DFT-PBEsol gives Cu-site Au (Au(Cu)) (site 1 of 3) in Ca2Cu4Ga3Si (P-4m2, no. 115) (doped with 25% gold) (remark: doubtful) a N(E) within ~0.4 eV of EF of 0.401 states/eV per atom. DFT (r2SCAN) gives Mn-site Fe (Fe(Mn)) (5-fold site) in Mn3N2 (P4/mmm, no. 123) (1 of 24 replaced) a N(E) within ~0.4 eV of EF of 0.330 states/eV per atom, a degree of spin polarisation around EF of 8.17 %, a M_tot per cell of 0.558 μB and a maximum local spin moment of 3.569 μB. In the lab, undoped ZnSnO3 (R3c) shows a band gap of 3.4 eV. DFT (r2SCAN) gives Zn-site Be (Be(Zn)) in LiNbO3-type ZnSnO3 (R3c, no. 161) (1 of 8 replaced) a calculated width of the largest electronic gap close to EF of 2.079 eV and a calculated electronic gap between occupied and empty levels of 2.079 eV. DFT-PBEsol predicts that As substituting for Si in Ni2SiO4 (Fd-3m) (1 in 8) has a calculated electronic gap between occupied and empty levels of 0.020 eV. DFT (r2SCAN) gives a (10-10) thin film of FeGa2Al6 (approximately 12 Å thick, indexed in the ordered unit cell, with In on the outermost Al sites) a N(E) within ~0.2 eV of EF of 0.347 states/eV per atom, a degree of spin polarisation around EF of -11.94 % and a maximum local spin moment of 1.122 μB. SOGGA predicts that CaCuTeF (P4/nmm) has an electron band mass of 0.22 m_e. r²SCAN+SOC gives a neutral missing S atom (v(S)) (next to 3 Cd and 1 Zn) in CdZn3S2Te2 (P3m1, no. 156) (32 atoms per supercell, pure elements as reference) a formation enthalpy of 3.44 eV. SevenNet-0 (machine-learned potential) gives ZrNi6Pt2 (Immm) an isotropic shear modulus μ (Hill approximation) of 50.70 GPa, a Young's modulus (Voigt–Reuss–Hill average) of 139.7 GPa, a highest Gamma-point phonon wavenumber of the calculated cell of 229.6 1/cm, a formation energy referenced to the I4/mmm phases of ZrPt8 and ZrNi8 of -38.36 meV atom⁻¹, a Poisson's ratio (Voigt–Reuss–Hill average) of 0.378 and a longitudinal acoustic velocity (polycrystalline average) of 4.658 km s⁻¹.